Within PBEsol+SOC, the PuB12(001) surface in Fm-3m (3.7 Å film) is found to have a surface energy per unit area of 3.98 J m-2.
Within bond-order (force field), the ordered Cd0.25Zn0.75Te(11-20) surface in R3m (10.9 Å film) is found to have a surface energy per unit area of 0.67 J m-2.
A Pt substitutional on Ir (4-fold site) in Mg2TiIr5B2 in P4/mbm (1 in 20) was studied in r²SCAN (remark: doubtful), where its substitution energy E_sub equals 0.15 eV.
Within PET-OMAD-S (machine-learned potential), Ca3SiN3 in R-3 is found to have a Voigt–Reuss–Hill shear modulus of 71.60 GPa, a Young's modulus (Voigt–Reuss–Hill average) of 172.4 GPa, an elastic tensor component C11 of 161.9 GPa, an elastic tensor component C12 of 48.07 GPa, an elastic tensor component C13 of 64.57 GPa and an elastic tensor component C33 of 203.7 GPa.
ScTiCu4InGa in P4/mmm was studied in GGA-PBEsol, where its mean density of states in a window of roughly ±0.4 eV centred on EF equals 0.649 states/eV per atom and its energy relative to the composition-weighted average of ScTiCu4In2 and ScTiCu4Ga2 in their P4/mmm forms equals 20.23 meV/atom.
the Mn2TiSe4(010) surface in Cm (8.7 Å film) was studied in GGA-PBEsol, where its surface energy per unit area equals 0.70 J m-2.
Within r²SCAN, a Ni substitutional on Ga in Ga2SiO5 in Cmcm (25% Ni) is found to have a lattice parameter along the a axis of 3.579 Å, a lattice constant b of 9.595 Å, a c of 9.227 Å, an average distance from the dopant site to its 6 nearest neighbors of 1.978 Å and a change in cell volume per atom of -1.075 %.
Cu2InAlTe4 in I-42m was studied in optPBE-vdW, where its computed band-gap energy equals 0.30 eV.